First-principles data

| compound | symmetry | case | lab value | method | result |
|---|---|---|---|---|---|
| π-SnS | P213 | no spin | SnS (cubic, P213): optical gap = 1.51 eV (film, Cu-doped, chemical bath deposited); SnS (orthorhombic, Pnma): density = 5.08 g/cm³ | r²SCANh | computed direct band gap 2.16 eV; density 4.78 g/cm³ |
| Ag4Zn | P213 | - | - | r2SCAN | B0 102 GPa |